Computed values

Ag₂BeSnTe₄ (I4̄2m), (211) surface | r2SCAN+rVV10 | surface energy 0.41 J m⁻²
tetragonal SrCuO₂ | r²SCAN | largest site-resolved magnetic moment 0.46 μ_B | magnetisation μ_0M 0.00 T | E(lowest non-FM order) − E(FM) -31 meV per magnetic atom
PtBi2 (P31m), (0001) surface | r2SCAN+rVV10 | surface energy 0.37 J m⁻²
Pd3HgPbSe2 (R-3m), (0001) surface | r²SCAN | vacuum work function 4.34 eV